1. amorphous InGaZnO4 (a-InGaZnO4), O atom (bonded to 1 In, 1 Ga and 2 Zn; 3.84 Å from the defect) at interstitial H (charge -1; as a hydroxyl; nearest metals Zn at 2.5 Å, Zn at 2.5 Å, Ga at 2.7 Å, In at 2.9 Å and Ga at 3.0 Å): HSE06 on r2SCAN geometries (remark: such values missed their lab check; a learned potential made the glass; it may ionize in a larger cell; metals trap two of the electrons, and in HSE06 such forms are almost never as stable as charge +1) nuclear quadrupole coupling constant C_Q of ¹⁷O -2.53 MHz